Calculated properties

formula, symmetry, case, method, result
orthorhombic Ag4Al3, Immm, -, LDA, average DOS within approximately ±0.2 eV of the Fermi level 0.290 states/eV per atom
hexagonal TiNi2(10-10) surface, P63/mmc, d_slab = 12.2 Å, HSE06, calculated band-gap energy 0.00 eV